Simulation summary

crystal & space group & system & method & result \\
\hline
CSiSn & Imm2 & under biaxial strain of +1.2% in the (001) plane & DFT (LDA) & volume 16.5 Å^3/atom \\
Fe2Ni4MgHgN2 & I4/mmm & - & DFT (r2SCAN) & magnetic moment per atom 0.55 μB/atom \\